According to r²SCAN, the Y-Ni-Zn compound Y3NiZn3 (Imm2) has a states at the Fermi level of 0.78 per eV per atom.

According to r2SCAN+rVV10, cesium lead neptunium sulfide (Cs3PbNp3S8) (R-3m) has a states at the Fermi level of 0.30 per eV per atom.

At the r²SCAN level, hafnium copper phosphide (Hf6CuP2) (P-62m) shows a states at the Fermi level of 0.66 per eV per atom.

At the r²SCAN level, the Ca-Mg-Al compound Ca2MgAl2 (Immm) shows a states at the Fermi level of 0.51 per eV per atom.